Calculations on a Zn atom (bonded to 4 O; to 5 O without the defect; 2.54 Å from the defect) at interstitial H (charge -1; as a hydroxyl; nearest metals Ga at 2.3 Å, Zn at 2.5 Å, Zn at 2.6 Å, In at 3.0 Å and Zn at 3.1 Å) in InGaZnO4 (amorphous, quench rate = 3 K/ps) with r²SCAN (remark: not checked against measurements; a learned potential made the glass; it may ionize in a larger cell; metals trap two of the electrons, and in HSE06 such forms are almost never as stable as charge +1; without the cell's charged background, about 0.2 eV higher per unit of positive charge; with the core hole its sign may differ) yield an initial-state Zn 1s binding-energy shift (relative to its element's mean in the defect-free film) of 0.17 eV and an initial-state Zn 1s binding-energy shift (relative to the same atom without the defect) of 0.58 eV.